Task: estimate the r2SCAN result for FePtRhGe (iron platinum rhodium germanide) (F-43m).
Answer: lowest zone-center optical phonon frequency (negative if imaginary) -36.99 cm^-1

Task: estimate the HSE06 result for ZnTlAlSe3Te (P1) (-1% (001) biaxial strain).
Answer: unit cell dimension a 5.660 Å, b-axis length 5.685 Å, c-axis lattice parameter 7.135 Å, mass per unit volume 5.654 g/cm3, average nearest-neighbor distance ⟨d_NN⟩ 2.487 Å and smallest first-neighbour distance of selenium 2.402 Å

Task: estimate the PBEsol+DMFT result for LiMoCl6 (lithium molybdenum chloride) (R-3).
Answer: maximum PM-phase persistent d-shell moment 0.863 Bohr magnetons, largest instantaneous d-shell magnetic moment 1.828 Bohr magnetons and quasiparticle mass renormalisation 1.669

Q: What does HSE06 give for BaLaZnNbO6 (P1)?
A: The theoretical electronic band gap is 4.9 eV.

Q: What does optPBE-vdW give for the Pt-Cu-Al compound Pt2CuAl (Cmmm)?
A: The DOS within ~0.2 eV of E_F is 0.298 states/eV per atom, the average band velocity magnitude at E_F is 7.543 10⁵ m/s and the relative total energy (P4/mmm phase taken as zero) is 37.58 meV/atom.

Q: What does LDA give for In2CdF4 (I4/mmm)?
A: The conduction-band effective mass is 0.26 m_0.

Task: estimate the PBEsol result for the Ta-W-Ru compound TaWRu3 (Cmcm).
Answer: DOS within ~0.2 eV of E_F 0.732 states/eV per atom

Task: estimate the SevenNet-l3i5 (machine-learned potential) result for the Hg-Hf-Pd compound HgHfPd (P4/nmm).
Answer: lowest zone-center optical phonon frequency (negative if imaginary) 43.67 cm^-1

Q: What does PBEsol give for the La-Hf-Zn-In compound La2HfZn3In6 (C2/m)?
A: The bulk modulus is 69 GPa.

Task: estimate the SevenNet-0 (machine-learned potential) result for ordered Hf0.5Zr0.5VSn (Cmcm) (remark: doubtful: it relaxed to a cell whose proportions differ from the given one's by over 8%).
Answer: G_Hill 21.42 GPa, polycrystalline Young's modulus (Hill) 59.35 GPa, ω_max(Γ) of the simulation cell 238.4 cm^-1, energy of mixing ΔE_mix (reference states: HfVSn and ZrVSn, both in space group I4/mmm) 0.461 meV/atom, Poisson's ratio from the Hill-averaged bulk and shear moduli 0.386 and longitudinal acoustic velocity (polycrystalline average) 3.737 km/s

Q: What does r2SCAN give for HfSnSi2CGe3 (Cm)?
A: The lowest zone-center optical phonon frequency (negative if imaginary) is 48.77 cm^-1.

Q: What does PBEsol give for the Hf-Ta-Zn-Ga compound HfTaZnGa (I-4m2)?
A: The lowest zone-center optical phonon frequency (negative if imaginary) is 107.2 cm^-1.

Q: What does PBEsol give for Lu5YO9 (lutetium yttrium oxide) (P3m1)?
A: The conduction-band effective mass is 0.42 m_0.

Task: estimate the r2SCAN result for HgAsAlSeTe3 (P1).
Answer: theoretical minimum direct band gap 1.190 eV

Task: estimate the PBEsol result for the Mo-Pt-Ni compound MoPtNi2 (I-4m2).
Answer: heat of formation -0.2 eV/atom

Task: estimate the PBEsol result for MgBeSi2P4 (I-4).
Answer: direction-averaged hole mass m_h (harmonic mean) 0.369 m_0, G_Hill 45.98 GPa, polycrystalline Young's modulus (Hill) 117.1 GPa, elastic stiffness coefficient c11 129.0 GPa and elastic stiffness coefficient c12 60.93 GPa

Task: estimate the vdW-DF2 result for the Hf-Mo-Ru compound Hf2MoRu (P4/mmm).
Answer: cell volume per atom 19 Å³ per atom

Task: estimate the PBEsol result for GdScO2 (gadolinium scandium oxide) (R-3m) (external pressure of 4 GPa).
Answer: lowest zone-center optical phonon frequency (negative if imaginary) 129.3 cm^-1

Q: What does r2SCAN give for BaInSiF (P4/nmm)?
A: The lowest zone-center optical phonon frequency (negative if imaginary) is 56.74 cm^-1.

Task: estimate the PET-OMAD-S (machine-learned potential) result for BaAgZn2 (R3m).
Answer: elastic stiffness coefficient c44 7.79 GPa, Poisson's ratio from the Hill-averaged bulk and shear moduli 0.343, longitudinal acoustic velocity (polycrystalline average) 3.109 km/s, v_t (polycrystal) 1.522 km/s and Debye temperature (elastic) 174.9 K

Q: What does HSE06+D3(BJ) give for SbAsS2F2 (Pmn21)?
A: The heat of formation is -1.1 eV/atom.

Q: What does PBEsol give for WTi2TaC4 (tungsten titanium tantalum carbide) (R3m)?
A: The heat of formation is -0.6 eV/atom.

Task: estimate the TPSS result for SnHgSe2 (R3m) (remark: doubtful: it includes the strain energy of another functional's geometry).
Answer: heat of formation -0.2 eV/atom

Task: estimate the r2SCAN result for Hg3SeTe2 (Pmm2) (remark: without LO-TO splitting).
Answer: highest optical phonon frequency at Γ 162 cm^-1

Q: What does PET-OMAD-S (machine-learned potential) give for Y2CS (R3m)?
A: The lowest zone-center optical phonon frequency (negative if imaginary) is 139.4 cm^-1.

Q: What does PET-OMat-S (machine-learned potential) give for ordered CdGeAs0.5P1.5 (C2) (-2% strain applied along the [100] axis)?
A: The strain energy E_s is 2.142 meV/atom and the tension-positive uniaxial stress is -1.409 GPa.

Q: What does HSE06+D3(BJ) give for SiTe (Cmc21) (-1% (010) biaxial strain) (remark: without LO-TO splitting)?
A: The highest optical phonon frequency at Γ is 554 cm^-1.

Q: What does HSE06 give for Nb2In (I4/mmm)?
A: The bulk modulus is 144 GPa.

Q: What does PBEsol give for the Mo-Ni-Cu-Al compound MoNiCuAl (F-43m)?
A: The lowest zone-center optical phonon frequency (negative if imaginary) is 137.4 cm^-1.

Task: estimate the r2SCAN result for ordered Na0.75Li0.25Cl (Imm2).
Answer: mass per unit volume 1.797 g/cm3, average nearest-neighbor distance ⟨d_NN⟩ 2.612 Å, unit cell dimension a 4.581 Å, b-axis length 10.97 Å, c-axis lattice parameter 8.004 Å and mean interatomic distance between lithium and its 5 nearest neighbouring atoms 2.610 Å

Q: What does SOGGA11 give for Ti2CuAl (P4/mmm)?
A: The cell volume per atom is 16 Å³ per atom.

Q: What does PBEsol give for Zn3CoN (P4/mmm)?
A: The lowest zone-center optical phonon frequency (negative if imaginary) is -141.5 cm^-1.